First-principles data

DFT-r2SCAN run on yttrium-doped wurtzite AlN (8.33% of cation sites), (0001) film, biaxial strain ε = -3%, one quasi-random cation arrangement in an Al44Y4N48 cell (remark: the same calculation in r2SCAN+rVV10 missed its lab check) finished: thickness-extensional coupling factor squared, k_t² = 3.4 %
DFT-r2SCAN run on wurtzite BeO with Mg on 41.7% of the cation sites, stress-free, one quasi-random Be28Mg20O48 cell (remark: not checked against measurements) finished: thickness-extensional coupling factor squared, k_t² = 18.0 %